Simulation summary

formula & symmetry & system & theory & remark & result \\
\hline
tetragonal potassium lanthanum tin oxide KLaSn$_{2}$O$_{6}$ & P4/mmm, #123 & - & GGA-PBEsol & - & lowest zone-center optical phonon frequency (negative if imaginary) 35.71 cm^-1 \\
tetragonal ordered PdSi$_{0.25}$Ge$_{0.75}$ & I4mm, #107 & - & WC & - & density of states N(E) averaged over approximately E$_{F}$ ± 0.2 eV 0.258 states/eV per atom \\
TiSiC2 & P3m1 & +3% biaxial strain in the (0001) plane & optB88-vdW & doubtful & hole conductivity effective mass (directional harmonic mean) 1.692 m₀ \\
KTiOTe & Pmm2 & +2% biaxial strain in the (010) plane & GGA-PBE & - & maximum distance from Ti to its first-shell neighbors 1.956 Å; out-of-plane strain ε$_{⊥}$ for the (010) orientation -2.050 % \\
trigonal NaLiSO & P3m1, #156 & - & GGA-PBE & - & ρ$_{calc}$ 1.903 g cm⁻³; average distance from each atom to its closest neighbor 2.030 Å; lattice parameter a 4.042 Å; c-axis lattice parameter 9.620 Å; average distance from the Na site to the atoms in its nearest-neighbour shell 2.821 Å \\
orthorhombic ordered Ge$_{0.25}$Si$_{0.75}$O$_{2}$ & Immm, #71 & - & r²SCAN & - & calculated band gap 4.9 eV \\
orthorhombic ruthenium tungsten vanadium oxide Ru$_{2}$WVO$_{8}$ & Cmmm, #65 & - & SevenNet-l3i5 (machine-learned potential) & - & cell volume per atom 11 A^3/atom \\
CaCu5-type YCo$_{5}$ & - & -1% (10$\bar{1}$0) biaxial strain & MACE-MPA-0 (machine-learned potential) & - & E(ε) − E(0) 1.953 meV atom⁻¹; ⟨σ$_{∥}$⟩ (tension positive) -2.271 GPa \\